Formula	Space group	Case	Theory	Result
GaZn2CuY4	No. 166	-	HSE12	DOS within ~0.4 eV of EF 0.561 states/eV per atom
SrTeO4	I41/a	neutral O vacancy, 24-atom cell, from the pure elements	GGA-PBEsol	ΔEf 1.08 eV
ordered Hf0.5Ti1.5CN(11-20) surface	No. 160	6.1 Å thin film	r²SCAN	vacuum work function 3.38 eV
RhBa2H5	No. 107	-	HSE	unit-cell parameter a 5.625 Å; c lattice constant 8.157 Å; density 4.923 g/cm3; mean distance to the closest neighbouring atom 1.983 Å; Ba–neighbour distance averaged over the 10 closest atoms 2.856 Å